First-principles data

Q: What does optPBE-vdW give for the Ge3PdSc3 (100) surface (C2/m) (9.5 Å film)?
A: The electronic DOS in a window of about ±0.2 eV centered on the Fermi energy is 0.696 states/eV per atom.

Q: What does DFT (LDA) give for a neutral vacant As site (site 4 of 4) in As4Ga6PSb (Cm) (36-atom cell)?
A: The computed E_LUMO − E_HOMO is 0.000 eV.

Task: estimate the DFT-PBEsol result for Mn at the Rh position in BiRhS2 (R-3m) (14.3% Mn).
Answer: electronic DOS in a window of about ±0.4 eV centered on the Fermi energy 0.322 states/eV per atom, degree of spin polarisation around E_F -23.93 %, total magnetic moment per cell 2.783 Bohr magnetons and largest local spin magnetic moment μ_spin 2.539 Bohr magnetons

Q: What does PBEsol+D3(BJ) give for Zn at the Ga position in CuGa2LiSe4 (I-42m) (1 in 10)?
A: The computed widest gap in the density of states around E_F is 0.622 eV and the computed E_LUMO − E_HOMO is 0.000 eV.

Task: estimate the r2SCAN+rVV10 result for Al substituting for Mo in W2TiMoTe8 (P1) (1 in 4).
Answer: electronic DOS in a window of about ±0.4 eV centered on the Fermi energy 0.404 states/eV per atom

Q: What does PBEsol+DMFT give for the (11-20) surface of MnCuGa (P-6m2) (8.1 Å film)?
A: The largest long-lived d-shell local moment in the paramagnetic state is 3.529 Bohr magnetons and the maximum short-time (τ = 0) d-shell moment is 3.673 Bohr magnetons.

Task: estimate the DFT-PBEsol result for ordered Sn0.5Si2.5N4 (F-43m).
Answer: formation energy per atom -0.9 eV/atom

Task: estimate the WC result for a (010) film of YPtAg (about 14 Å thick (on the ordered crystal's own axes), with Lu for the outermost Y).
Answer: computed E_gap 0.0 eV

Task: estimate the r2SCAN+rVV10 result for Mg4Rh2Ag3 (P-3m1).
Answer: computed E_gap 0.0 eV

Task: estimate the DFT-r2SCAN result for GaGeMn2 (I4mm).
Answer: net spin moment 1.7 μ_B/atom

Task: estimate the HISS result for CuLaNiSi2 (I-4m2).
Answer: computed E_gap 0.0 eV

Task: estimate the DFT-PBEsol result for K at the La position in La3Ru2 (R-3c) (1 in 18).
Answer: electronic DOS in a window of about ±0.4 eV centered on the Fermi energy 0.670 states/eV per atom

Task: estimate the vdW-DF3-opt1 result for neutral C at an interstitial site in AgAuZr2 (P4mm) (32-atom cell, from the pure elements) (remark: doubtful: it includes the strain energy of another functional's geometry).
Answer: formation enthalpy 0.5 eV

Task: estimate the optB88-vdW result for Sr at the La position in Ge2LaMgRh (I-4m2) (1 in 5) (remark: doubtful: it includes the strain energy of another functional's geometry).
Answer: substitutional energy 0.7 eV

Q: What does rMS-RPBEl give for Hf2Zr2NbS10 (P3m1)?
A: The electronic DOS in a window of about ±0.4 eV centered on the Fermi energy is 0.206 states/eV per atom.

Task: estimate the DFT-PBEsol result for the C5Ta2WZr2 (100) surface (C2/m) (13.8 Å film).
Answer: E_surf 3.5 J/m^2